Computed values

PET-OMAD-S (machine-learned potential) gives a neutral vacant Ga site ($\mathrm{Va_{Ga}}$) (8-fold site) in Ca$_3$Cu$_2$Ga$_9$ (C2/m) (28-atom cell, from the pure elements) a ΔE$_f$ of 1.10 eV.
hybrid DFT (HSE06) gives a Sb atom occupying a Mg lattice site ($\mathrm{Sb_{Mg}}$) in B$_4$Mg (Pnma) (25% Sb) a computed occupied-unoccupied gap of 0.000 eV.
DFT (r2SCAN) predicts that a Fe atom occupying a Ru lattice site ($\mathrm{Fe_{Ru}}$) (next to 1 Co, 4 Ru, 8 Si and 1 W) in CoRu$_3$Si$_5$W (P4mm) (1 in 12) has a density of states N(E) averaged over approximately E$_F$ ± 0.4 eV of 0.448 states/eV per atom.
hybrid DFT (HSE06) gives AsGaIn$_2$P$_2$(100) surface (I$\bar{4}$m2) (8.2 Å film) a computed minimum direct energy gap of 1.721 eV.